Compound & Space group & Method & Remark & Hole conductivity effective mass (directional harmonic mean) [mₑ] \\
\hline
ordered Na₀.₅Li₀.₅O₄Cl & Amm2, #38 & PBE & doubtful & 4.552 \\
ordered Hf₀.₅Zr₀.₅Si₀.₅Ge₀.₅O₄ & I4̄, #82 & PBE & doubtful & 1.536 \\